Cu (Fm-3m, #225), Al_Cu–Si_Cu defect pair, supercell of 108 sites, pair distance 3.61 Å, ideal sites 3.57 Å apart, 4 shared host neighbours by r²SCAN -> change in the relaxation volume on pairing -0.2 Å³, largest displacement of a host atom 0.03 Å, Bader charge of Al 1.75 e, shortest Al-Cu distance 2.53 Å, displacement of Al off the lattice site 0.02 Å, Bader charge of Si 0.11 e